| Compound | Space group | Case | Theory | Remark | Result |
|---|---|---|---|---|---|
| hydroxylated monoclinic HfO2(001) surface (7.6 bridging OH/nm²) | - | N atom (bonded to 2 C, and to Hf of the surface) of intact adsorbed pyridine, adsorbed at a surface density of 0.95 × 10¹⁴ per cm² | r2SCAN+rVV10 | - | length of the N–C bond 1.34 Å; N(adsorbate)-Hf(surface) bond distance 2.42 Å; height h above the top non-H atom of the adsorbate-free slab 1.1 Å |
| reaction Rh(C2H4)2(acac)* → Rh(C2H4)(acac)* + C2H4* on Rh(111) precovered with 5.1 C2H5 per nm² | - | 1.57 nm² cell, acac: acetylacetonate | harmonic transition-state theory on RPBE//rev-vdW-DF2 | the barrier may be too high, as the path starts above the reactants' lowest state; no saddle, and the path may rise further; may be too fast, as any rise to the separated fragments isn't counted | log10(reaction probability per collision from the gas) at 300 °C, site blocking by the layer ignored -32.3 |
| wurtzite GaN | P63mc | interstitial Pt, charge +1, spin 1/2, about C1 symmetry, nucleus: Ga with 4 N at 1.92 to 1.98 Å and 1 Pt at 2.65 Å, 2.65 Å from the atom with the most spin | PBEsol on HSE06 geometries | the sign means little, as η is near 1 | ⁶⁹Ga quadrupolar coupling constant CQ 17.0 MHz |
| wurtzite Al0.67Sc0.33N(0001) film sandwiched between two Pt(111) electrodes under short-circuit boundary conditions | - | 8 cation planes thick, ordered alloy with zigzag chains of the rarer cation, fcc Pt strained to fit the film, abrupt single-domain model, with Mo in place of the metal of the electrode's first plane at its top interface, at the bottom electrode | r2SCAN+rVV10 | this method missed its lab check; an electrode reconstructed; includes any change in the interface's bonding | electron barrier change ΔΦn upon polarization switching (away from the electrode minus toward it) -0.47 eV; effective screening length λ_eff -0.019 Å |
| Ce-substituted Pca2₁ ZrO2, 12.5% of cation sites | - | (001) thin film, in-plane biaxial strain +2%, one Zr28Ce4O64 quasirandom supercell, homogeneous ferroelectric switching along the Pbcm path in which O²⁻ penetrates the cation planes | r2SCAN+rVV10 | - | transition-state volume per cation 34.58 Å³; calculated energy band gap (at the transition state) 1.93 eV |
| bixbyite yttrium oxide | - | (Hf_Y–Hf_Y) defect complex, charge -1, spin 1/2, on the Y site with 6 O at a mean 2.28 Å and the Y site with 6 O at a mean 2.28 Å, about C1 symmetry, nucleus: O with 4 Y at 2.23 to 2.27 Å, 4.42 Å from the atom with the most spin | PBEsol on HSE06 geometries | - | Fermi contact hyperfine coupling a_iso of ¹⁷O -11.0 MHz; uniaxial hyperfine constant b of the oxygen-17 nucleus (A∥ = a + 2b) -2.69 MHz; electric quadrupole interaction constant eQV_zz/h of O-17 -0.89 MHz; site spin magnetisation (Voronoi-cell integration) 0.056 electrons |
| O_i near the interfaces of ZrO2 with a SiO2 interlayer on Si(001) | - | 1.5 Å into the amorphous SiO2 from interface 3, the second interface of SiO2 with ZrO2, bonded to 1 O + 1 Si at charge 0, bonded to 2 Si at charge -2 | HSE06 | one site in one model; one charge is only metastable; not converged with the cell's size; this method missed its lab check; includes rebonding | mass-weighted displacement ΔQ between charge states -1 and -2 14.5 amu^½ Å |
| CoFe | Pm-3m | in shear on (110) along [1-11], other stresses relaxed | PBEsol | - | change in volume when sheared to 17.5% strain 0.0 %; change in volume when sheared to 19.2% strain -0.1 %; change in volume when sheared to 21% strain -0.2 % |